Simulation summary

| Compound | Symmetry | Case | Functional | Remark | Result |
|---|---|---|---|---|---|
| short-circuited TiN(111)/Hf0.5Zr0.5O2(001)/TiN(111) capacitor with a polar Pca2_1 film and Ti-terminated electrodes | - | 8 cation planes thick, ordered alloy, rock-salt TiN strained to fit the film, abrupt single-domain model, polarization counted from cubic fluorite, with Ta in place of the metal of the electrode's first plane at its top interface | r2SCAN+rVV10 | not checked against measurements; such voltages were far off in lab checks, mostly with the wrong sign | built-in bias from the top-minus-bottom electron barrier difference at zero electric displacement 0.49 V |
| gaseous CrO2(OH)(OtBu) | - | name: (tert-butoxo)(hydroxo)dioxochromium | binary-encounter-Bethe (BEB) theory on G0W0 levels//ωB97X-D3(BJ) | not checked against measurements | ⟨σ_ion v⟩ for Maxwellian electrons at kT_e = 2 eV 2.4e-16 m³/s; ⟨σ_ion v⟩ for Maxwellian electrons at kT_e = 3 eV 2.6e-15 m³/s; ⟨σ_ion v⟩ for Maxwellian electrons at kT_e = 5 eV 2.1e-14 m³/s; ⟨σ_ion v⟩ for Maxwellian electrons at kT_e = 10 eV 1.2e-13 m³/s |
| rutile GeO2, clean (110) surface | - | ordered monolayer of the amine C8H19N (R-NH2 → RNH2*, R = octyl), 2.8 molecules per nm², 1 per cell | rev-vdW-DF2 | this kind of calculation missed its lab check; sensitive to the slab's thickness | coating thickness t (highest atom of the surface before coating to highest atom of the monolayer, H ignored) 5.9 Å |
| hexagonal La2O3 | P-3m1 | C on O's site, net spin 0 μB at charge +4 and 1 μB at charge +3, in a metastable form at charge +3 | DD-r2SCAN | it has rearranged away from the named sites; one charge is never the lowest (negative U); such barriers missed their lab check, and real ones can be far lower | non-radiative electron-capture barrier by Marcus theory, starting from charge state +4 0.14 eV |
| *SiH3SiH2SiH2 → *SiH3SiH2 + *SiH2 on the Si-terminated (110) facet of Mo5Si3 | - | - | RPBE//rev-vdW-DF2 | not checked against measurements; a bond is so stretched that an adsorbate may be little more than its pieces | surface reaction energy ΔE, each adsorbate in its own cell -0.46 eV |
| zinc-blende InP | F-43m | Pt on In's site, in its lowest form at each charge | HSE06 | the spin is unsure | ΔEf (q = 0) at a hydrostatic volume change ΔV/V0 = -1.5% -88 meV; ΔEf (q = 0) at a hydrostatic volume change ΔV/V0 = +1.5% 84 meV; formation energy relative to the unstrained crystal at -2% biaxial strain in the (001) plane, most stable orientation, defect charge 0 -112 meV; formation energy relative to the unstrained crystal at +2% biaxial strain in the (001) plane, most stable orientation, defect charge 0 103 meV; change in defect formation energy at -1% strain under uniaxial stress along [110] for charge state 0, most favorable orientation -27 meV; change in defect formation energy at +1% strain under uniaxial stress along [110] for charge state 0, most favorable orientation 26 meV |
| the reaction SiH2Cl2* → SiH2Cl* + Cl* on Si-terminated tetragonal WSi2(112) precovered with 14.5 Si per nm² | - | 1.24 nm² cell | RPBE//rev-vdW-DF2 | the surface itself rearranges; the layer rearranges into a lower form than its reference; an adsorbed state may be short-lived; the search may have missed a lower arrangement of the layer | barrier height from the adsorbed reactant to the transition state 0.62 eV |
| lone Cu adatom on stepped Mg(0001) at the B step (triangular microfacet) | - | - | transition-state theory on RPBE with r2SCAN+rVV10's prefactor | the same calculation in r2SCAN+rVV10 missed its lab check on barriers; the adatom is metastable, as it's lower once it enters or rearranges the surface; only a scale, as the barrier is under 3 kT | on-terrace surface-diffusion hopping rate per path at 25 °C 5.4e+11 s⁻¹; on-terrace surface-diffusion hopping rate per path at 100 °C 7.1e+11 s⁻¹; on-terrace surface-diffusion hopping rate per path at 250 °C 9.6e+11 s⁻¹; on-terrace surface-diffusion hopping rate per path at 400 °C 1.1e+12 s⁻¹ |
| In-Ta-O in the amorphous phase, cation composition In:Ta = 5:1 | - | - | TASK | a learned potential made the glass; not checked against measurements | mean electron effective mass, me* 0.333 m0 |
| Sn atom inserted into amorphous Ni50Zr50 | - | relaxed from the largest voids, mean over sites | r2SCAN | not checked against measurements; a learned potential made the glass | incorporation energy with respect to bulk Sn -0.48 eV |
| low quartz (silica) | - | H(i)-F(O) complex, net spin 0 μB at charge +2 and 1 μB at charge +1, in a metastable form at charge +1 | DD-r2SCAN | one charge is never the lowest (negative U); the pair isn't bound at some charges; the carrier changes its orbital on the way; one vibration describes it poorly; other motions may carry the capture; from an extrapolated curve; such barriers missed their lab check, and real ones can be far lower | nonradiative hole capture barrier in the Marcus approximation, charge state +1 before capture 1.25 eV |
| bilayer of α-In2Se3-type Al2Te3 (fourfold side down) on α-In2Se3-type Al2Te3 (fourfold side up) in AcBbA CbBaC stacking | - | sites lettered from the bottom, anions in capitals | optB86b-vdW | not checked against measurements | interlayer shear mode frequency in the rigid-layer approximation 12.5 cm^-1; wavenumber of the rigid-layer breathing mode 20.5 cm^-1 |
| bare TaC(100) | - | recoil ejection of Ta from the surface, kick along the outward normal to the Ta atom, which has 5 Ta-C bonds to the surface and lies 0.18 Å below the highest atom, 0.79 nm² cell at 0 K | RPBE on r2SCAN geometries | not checked against measurements | unrelaxed removal energy of neutral Ta (all atoms fixed) 12.04 eV |
| h-boron nitride | P63/mmc, No. 194 | H(i)-Be(B) complex, at the measured lattice, charge 0, Cs symmetry | PBEsol | - | bond length r(H–N) in the defect centre 1.044 Å; H···A distance (A = nearest acceptor faced by the defect H, here N) 2.331 Å |
| product-side complex on the gas-phase ligand-exchange pathway from TaH2(CH3)Cl2 + AlH3 to TaH3Cl2 + AlH2(CH3) | - | singlet | PBE0-D3(BJ)//ωB97X-D3(BJ) | not checked against measurements | H_rel (298 K, separated reactants as zero) -166.8 kJ mol⁻¹ |
| reaction Rh(EtCp)* + H* → Rh* + EtCpH* on Rh(100) | - | EtCpH: 1-ethylcyclopentadiene | r2SCAN+rVV10//rev-vdW-DF2 | this method puts whole depositions too far uphill | surface reaction energy ΔE, each adsorbate in its own cell 0.51 eV |
| Y at the coincidence interface of Cu(111) with N-terminated TiN(111) | - | one solute atom per 0.66 nm², matched at 4:3 surface cells, rotated by 30°, TiN strained by -2.4% and -2.4% | PBEsol | the same calculation in r2SCAN missed its lab check; an idealized interface, with no sites tried inside the TiN; may depend strongly on the coverage; the two sides sheared, so it depends on the coverage | Rice-Wang change in work of separation per solute atom, solute on the TiN fracture surface (negative if embrittling) -3.40 eV |
| diamond cubic Si | Fd-3m | Ge on Si's site next to interstitial F, net spin 1 μB at charge 0 and 0 μB at charge -1, in a metastable form at charge 0 | HISS | one charge is never the lowest (negative U); the pair isn't bound at some charges; from an extrapolated curve; such barriers missed their lab check, and real ones can be far lower | non-radiative electron-capture barrier by Marcus theory, starting from charge state 0 0.67 eV; classical hole capture barrier at charge -1 from the configuration coordinate diagram 0.01 eV; nonradiative hole capture barrier in the Marcus approximation, charge state -1 before capture 0.01 eV |
| O_i near the SiO2/4H-SiC interface on the polar c-plane faces | - | 7.2 Å into the 4H-SiC from interface 1, the Si face, (0001), of 4H-SiC against SiO2, bonded to 1 C + 2 Si at charge +2, bonded to 4 Si at charge -2 | HSE06 | one site in one model; this method missed its lab check | Fermi contact term of the C-13 hyperfine interaction on the highest-spin-density atom, charge state -1 117.7 MHz |
| the gas-phase protolysis Ti(NH2)F3 + NH3 → Ti(NH2)2F2 + HF | - | - | ωB97M-V//ωB97X-D3(BJ) | this method missed its lab check on transition metals' reaction enthalpies | ΔH_rxn at 298 K 98.2 kJ mol⁻¹; ΔG of reaction at 100 °C and 1 bar 100.8 kJ mol⁻¹; ΔG of reaction at 200 °C and 1 bar 100.9 kJ mol⁻¹; ΔG of reaction at 300 °C and 1 bar 100.7 kJ mol⁻¹; ΔG of reaction at 400 °C and 1 bar 100.3 kJ mol⁻¹ |
| SnF4(001) surface | - | reaction Sn(HCOO)3* + F* → Sn vacancy + SnF(HCOO)3(g) at a top Sn atom (originally bonded to 6 F), 1.65 nm² cell | ωB97M-V//r2SCAN+rVV10 | not checked against measurements | desorption energy (E_des) of the etch product 3.73 eV |
| fluorinated anatase TiO2(101) with 5.2 terminal and 5.2 bridging F per nm² | - | etch step *TiF + *O + HF(g) + H2O(g) → *TiF-F + *O-H + H2O(g), where F is shared with Ti (HF splitting its H-F bond over TiF and O, with H2O as the proton's relay), at a site with one Ti that starts bonded to O at 1.86, O at 1.93, O at 1.93, O at 1.96, O at 2.00 and F at 1.98 Å, 1.16 nm² cell | r2SCAN+rVV10 | the saddle covers only a later part of the step | Ti-F distance at the transition state (a bond that the reaction forms) 2.05 Å; transition-state O-H distance, shorter of the two bonds made 0.97 Å; O-H bond length at the saddle point, longer of two new bonds 1.15 Å; fluorine–hydrogen separation in the transition state for the bond that breaks 2.73 Å; oxygen–hydrogen separation in the transition state for the bond that breaks 1.30 Å |
| amorphous phase of In-Ga-Zn-O with 5:1:3 cation stoichiometry | - | Zn atom (bonded to 4 O; 3.37 Å from the defect) at interstitial H (charge -1; as H on metal; nearest metals In at 1.8 Å, In at 1.9 Å, Zn at 2.7 Å, Zn at 3.4 Å and In at 3.4 Å) | r2SCAN | such values missed their lab check; a learned potential made the glass; usually not the lowest form at this charge; includes a lasting rearrangement of the glass | nuclear quadrupole coupling constant C_Q of ⁶⁷Zn -22.1 MHz; electric-field-gradient (EFG) asymmetry η 0.74 |
| cubic aluminum arsenide | - | O(As), net spin 1 μB at charge 0 and 0 μB at charge -1 | HSE06 | one vibration describes it poorly; such barriers missed their lab check, and real ones can be far lower | ΔEb for electron capture, q = 0 (classical, from potential energy curves along the configuration coordinate) 0.00 eV; non-radiative electron-capture barrier by Marcus theory, starting from charge state 0 0.00 eV; nonradiative hole capture barrier in the Marcus approximation, charge state -1 before capture 0.14 eV |
| Ta(110)/wz-ZnO(0001)/Ta(110) heterostructure under short-circuit conditions | - | 8 cation planes thick, bcc Ta strained to fit the film, single domain | HSE06 band edges on the r2SCAN+rVV10 line-up | this method missed its lab check; an electrode reconstructed; an interface reacted; a band edge is near the Fermi level in r2SCAN+rVV10, so carriers may spill into the film | Φn (P pointing away from the interface) -0.51 eV; Φn (P pointing toward the interface) 0.13 eV; hole SBH at the interface on the tail side of the polarization vector 3.05 eV; hole Schottky barrier height with polarization pointing toward the interface 2.42 eV |
| tetragonal perovskite barium titanate | - | Ce(Ba) | G0W0@r2SCAN + r2SCAN relaxation energies | the perfect host is probably unstable at 0 K; less sure for a partly filled d or f shell; the host's gap is unsure; a doubtful quasiparticle; not converged with the cell's size; not checked against measurements | (+/2+) level relative to the valence band maximum 1.53 eV |
| zinc-blende ZnSe | F-43m | N on Se's site next to a vacancy of Se, charge +1, Cs symmetry, local vibrational mode: the 2nd highest of 4 | r2SCAN | the structure may be metastable in r2SCAN | harmonic vibrational frequency 555 cm^-1; vibrational wavenumber in the harmonic approximation using a cell with 64 sites and a single k point 555 cm^-1; localised-mode wavenumber in the harmonic approximation for ¹⁵N rather than ¹⁴N on the defect's N site 537 cm^-1 |
| monoclinic ZrO2 | P21/c | Ta on Zr's site next to interstitial H, charge -1, spin 1/2, about C1 symmetry, nucleus: Zr with 7 O at 2.07 to 2.26 Å, 3.53 Å from the atom with the most spin | HSE06 | hardly checked against measurements for such a metal; the isotropic part is numerically unsure by about 3 MHz; the isotropic part lacks core polarization | smallest-magnitude principal value of the ⁹¹Zr hyperfine tensor -4.92 MHz; intermediate-magnitude principal value of the ⁹¹Zr hyperfine tensor -5.22 MHz; ⁹¹Zr hyperfine interaction tensor eigenvalue of greatest magnitude -6.01 MHz |
| amorphous phase of In-Ga-Zn-O with 1:3:2 cation stoichiometry | - | O atom (bonded to 1 In and 2 Zn; to 1 In and 3 Zn without the defect; 3.45 Å from the defect) at an O vacancy with one H 3.9 Å away (charge -1; as H on metal; the missing O was bonded to 2 Ga and 1 Zn; the metals nearest to the vacant site are Zn at 1.2 Å, Ga at 1.8 Å, Ga at 2.2 Å, Zn at 3.1 Å and Zn at 3.6 Å) | r2SCAN | not checked against measurements; a learned potential made the glass; metals trap two of the electrons, and in HSE06 such forms are almost never as stable as charge +1; includes a lasting rearrangement of the glass; without the cell's charged background, about 0.2 eV higher per unit of positive charge; with the core hole its sign may differ | initial-state contribution to the O 1s binding energy shift from the average over O atoms in the defect-free film -0.47 eV; O 1s binding energy shift in the initial-state approximation, relative to the same atom without the defect -0.39 eV |
| gallium arsenide | F-43m, No. 216 | interstitial Ni at the core of the pure-edge Lomer dislocation with As core atoms, Burgers vector 1/2⟨110⟩, line along ⟨110⟩, glide plane (001), core structure: 5/7 ring, one defect per 16.0 Å of line | r2SCAN | the crystal between the cell's cores is strongly sheared | Ni nearest-neighbour distance at the dislocation core (q = 0) 2.35 Å; Löwdin atomic charge of Ni at the dislocation core (defect charge state 0) 0.53 e; core-centre distance of the minimum-energy site, charge 0 3.0 Å; ΔV/V (Voronoi) of its most favorable site in the clean core (q = 0) 13.1 % |
| trinickel silicide | Pm-3m, No. 221 | I bound to the Ni vacancy, I next to 11 Ni and 1 Si, one Si atom moved from its own site to a site of Ni | r2SCAN+rVV10 on rescaled r2SCAN geometries | not checked against measurements; the lowest interstitial has a host atom off its site, which may take a high barrier to reach; the whole cell distorts with the interstitial, so it may depend much on the cell's size; the small cell strains the interstitial, raising its energy | interstitial I–vacancy binding energy without zero-point correction (positive = attractive) 4.60 eV; I–vacancy binding energy (relative to interstitial I, positive for attraction, with r2SCAN ZPE correction) 4.60 eV |
| copper | Fm-3m, No. 225 | (100) cleavage with Zn replacing Cu atoms at the fracture plane, 3.92 Zn per nm² or 1 per 4 primitive cells of the plane, neutral cell, cut between atomic planes 1.79 Å apart | RPBE on rescaled r2SCAN geometries | not checked against measurements | rigid ΔW_sep per Zn atom (doped minus pure crystal) -0.22 eV; ideal cleavage strength (rigid separation, estimated at the opening where the r2SCAN stress peaks) 17.2 GPa; relative shift of the maximum traction from the pure-crystal value, estimated at the opening of maximum traction in r2SCAN -5.5 % |